Calculated properties

Within r²SCAN, Sc2Sn (I4/mmm) is found to have a lowest ω_opt(Γ) (< 0 if imaginary) of 142.3 1/cm.
AcHgIO6 (P312) (biaxial ε_∥ = +1%, (10-10) plane) was studied in r2SCAN+rVV10, where its strain energy equals 1.090 meV atom⁻¹ and its avg. in-plane stress (+ = tension) equals 1.122 GPa.
Within LDA+SOC, AgAuSc (I4mm) is found to have a DOS within ~0.2 eV of E_F of 0.384 states/eV per atom.
Within LDA, AuHfZn (P-6m2) is found to have a ΔH_f of -0.46 eV/atom.